RuC₄O₄I₂ [C2/c] was studied in r2SCAN+rVV10 shifted to the HSE06 gap, where its refractive index at 589 nm (at 36° from a) equals 1.93, its refractive index at 589 nm (along b) equals 2.06 and its refractive index at 589 nm (at 33° from c) equals 2.19. RbPdH [Cmcm] was studied in r2SCAN shifted to the HSE06 gap, where its refractive index at 589 nm (along a) equals 2.39, its refractive index at 589 nm (along b) equals 2.27 and its refractive index at 589 nm (along c) equals 3.33. MnBa₃S₅ [I4/mcm] was studied in r2SCAN+rVV10 shifted to the HSE06 gap, where its refractive index at 589 nm (across c) equals 2.37 and its refractive index at 589 nm (along c) equals 2.34. C₁₄H₁₂CuN₆O₂S₂ [P1̄] was studied in r2SCAN+rVV10 shifted to the HSE06 gap, where its refractive index at 589 nm (at 24° from b) equals 1.56, its refractive index at 589 nm (at 32° from a) equals 1.83 and its refractive index at 589 nm (at 23° from c) equals 2.05. Fe₃Na₂F₈ [C2/m] was studied in r2SCAN+U shifted to the HSE06 gap, where its refractive index at 589 nm (perpendicular to the bc plane) equals 1.44, its refractive index at 589 nm (along c) equals 1.46 and its refractive index at 589 nm (along b) equals 1.47. PrSrKBr₆ [P3̄1c] was studied in r2SCAN+rVV10 shifted to the HSE06 gap, where its refractive index at 589 nm (across c) equals 1.77 and its refractive index at 589 nm (along c) equals 1.75. Within r2SCAN+U shifted to the HSE06 gap, Ca2CoWO6 [P21/c] is found to have a refractive index at 589 nm (along c) of 2.21, a refractive index at 589 nm (perpendicular to the bc plane) of 2.23 and a refractive index at 589 nm (along b) of 2.25. Within r2SCAN+rVV10 shifted to the HSE06 gap, Ba2MgZrSe5 [Cmc21] is found to have a refractive index at 589 nm (along a) of 2.95, a refractive index at 589 nm (along b) of 2.94 and a refractive index at 589 nm (along c) of 2.70. Within r2SCAN shifted to the HSE06 gap + spin-orbit coupling, HfAg₃Y₃Te₈ [R3̄m] is found to have a refractive index at 589 nm (across c) of 4.31 and a refractive index at 589 nm (along c) of 3.97. Within r2SCAN shifted to the HSE06 gap + spin-orbit coupling, PbKBrF₂ [Cmcm] is found to have a refractive index at 589 nm (along a) of 1.90, a refractive index at 589 nm (along b) of 1.85 and a refractive index at 589 nm (along c) of 1.89. Within r2SCAN+rVV10 shifted to the HSE06 gap, C₁₃H₁₄BrNO₃S [P1̄] is found to have a refractive index at 589 nm (nearly perpendicular to the ac plane) of 1.63, a refractive index at 589 nm (at 17° from a) of 1.82 and a refractive index at 589 nm (at 9° from c) of 1.94. Rb4PrHo3Se8 [R-3m] was studied in r2SCAN+rVV10 shifted to the HSE06 gap, where its refractive index at 589 nm (across c) equals 2.47 and its refractive index at 589 nm (along c) equals 2.32.